Computed values

1. YPt₄Al₄ (P4/nmm): r²SCAN density 10.84 g/cm³, cohesive energy 5.71 eV/atom, states at Fermi level 0.421 per eV per atom
2. LiWN₂ (P6₃/mmc): GGA-PBE density 9.31 g/cm³, cohesive energy 5.71 eV/atom, states at Fermi level 0.69 per eV per atom